First-principles data

compound; space group; system; theory; remark; result
ordered AgBS0.5Se1.5; P1, triclinic; P1 ordering, 42% unlike pairs; r2SCAN; -; energy relative to the C2 order with 50% unlike pairs 2.019 meV/atom
ordered CuBS1.5Se0.5; P1, triclinic; -; HSE03; doubtful: it includes the strain energy of another functional's geometry; energy relative to the C2 order with 50% unlike pairs 3.277 meV/atom
Cu2B2SSe3; C2; C2 order with 42% unlike pairs; PBEsol; doubtful: it relaxed to a cell whose proportions differ from the given one's by over 8%; "energy relative to the C2 order with 50% unlike pairs 6.888 meV/atom; hole mass (harmonic mean over directions) 0.407 m_e"
ordered HgGeP0.5As1.5; P1, triclinic; -; ωB97X; doubtful: it includes the strain energy of another functional's geometry; energy relative to the C2 order with 50% unlike pairs 1.162 meV/atom